## Mg3MnCl8 in R-3m
HSE results
calculated minimum direct band gap: 5.41 eV

## Nb12P7 in P-6
r²SCAN results
nearest-neighbour Nb–P distance: 2.50 Å

## Cs3Pd2Br7 in I4/mmm
r2SCAN+rVV10 shifted to the HSE06 gap results
long-wavelength index of refraction: 3.08
optical permittivity ε<sub>opt</sub>: 9.48
589 nm refractive index: 2.40
Δn(λ → ∞): 0.856
Δn(589 nm): 0.265
direct absorption onset at α = 1 μm⁻¹: 1.62 eV

## Ni<sub>4</sub>DyAs<sub>2</sub> in P4<sub>2</sub>/mnm
r²SCAN results
orbital-resolved DOS at E<sub>F</sub> for Dy 5d (eV⁻¹ per Dy atom): 0.51
orbital-resolved DOS at E<sub>F</sub> for Ni 3d (eV⁻¹ per Ni atom): 0.88
orbital-resolved DOS at E<sub>F</sub> for As 4s (eV⁻¹ per As atom): 0.021
orbital-resolved DOS at E<sub>F</sub> for As 4p (eV⁻¹ per As atom): 0.37